Sr2Pd3InSb4 (space group P-4m2)
functional: r²SCAN+rVV10
colour CIELAB (L*): 70
colour CIELAB (a*): 1
colour CIELAB (b*): -1
colour CIELAB (C*): 2

Mn2Pd4GaSb (space group R-3m)
functional: r2SCAN meta-GGA
colour CIELAB (L*): 71
colour CIELAB (a*): 6
colour CIELAB (b*): 4
colour CIELAB (C*): 7

Ti5PdPt2 (space group P-4m2)
functional: r2SCAN meta-GGA
colour CIELAB (L*): 78
colour CIELAB (a*): 4
colour CIELAB (b*): 2
colour CIELAB (C*): 5

PtCu (space group P-6m2)
functional: r2SCAN meta-GGA
colour CIELAB (L*): 82
colour CIELAB (a*): 2
colour CIELAB (b*): 2
colour CIELAB (C*): 3

Fe3Co3Si2 (space group R3m)
functional: r2SCAN meta-GGA
colour CIELAB (L*): 81
colour CIELAB (a*): -5
colour CIELAB (b*): -1
colour CIELAB (C*): 5

YMgPt (space group Pnma)
functional: r2SCAN meta-GGA
colour CIELAB (L*): 82
colour CIELAB (a*): -3
colour CIELAB (b*): 7
colour CIELAB (C*): 8

ytterbium(III) sulfide (Yb2S3) (space group R-3c)
functional: r2SCAN meta-GGA
colour CIELAB (L*): 41
colour CIELAB (a*): 0.00
colour CIELAB (b*): -5
colour CIELAB (C*): 5

Zr2ZnGa (space group P21/m)
functional: r2SCAN meta-GGA
colour CIELAB (L*): 71
colour CIELAB (a*): 1
colour CIELAB (b*): 5
colour CIELAB (C*): 5

PdIn2Sn2 (space group I41/amd)
functional: r2SCAN meta-GGA
colour CIELAB (L*): 90
colour CIELAB (a*): -1
colour CIELAB (b*): 1
colour CIELAB (C*): 1

ordered RuGa0.5Al0.5 (space group P4/mmm)
functional: r2SCAN meta-GGA
colour CIELAB (L*): 60
colour CIELAB (a*): 18
colour CIELAB (b*): -15
colour CIELAB (C*): 24

MoIr5 (space group P-62m)
functional: r2SCAN meta-GGA
colour CIELAB (L*): 85
colour CIELAB (a*): 1
colour CIELAB (b*): 1
colour CIELAB (C*): 1

Ni3PtAl4 (space group R3)
functional: r2SCAN meta-GGA
colour CIELAB (L*): 74
colour CIELAB (a*): -3
colour CIELAB (b*): -3
colour CIELAB (C*): 4

Pd3HgH (space group Pm-3m)
functional: r2SCAN meta-GGA
colour CIELAB (L*): 79
colour CIELAB (a*): 1
colour CIELAB (b*): 3
colour CIELAB (C*): 3

Rh4Zn5Ge (space group C2/m)
functional: r2SCAN meta-GGA
colour CIELAB (L*): 78
colour CIELAB (a*): -1
colour CIELAB (b*): 4
colour CIELAB (C*): 4

Pd2CuAg (space group R-3m)
functional: r2SCAN meta-GGA
colour CIELAB (L*): 82
colour CIELAB (a*): 0.00
colour CIELAB (b*): 4
colour CIELAB (C*): 4

CaYIr (space group F-43m)
functional: r2SCAN meta-GGA
colour CIELAB (L*): 73
colour CIELAB (a*): 17
colour CIELAB (b*): 11
colour CIELAB (C*): 20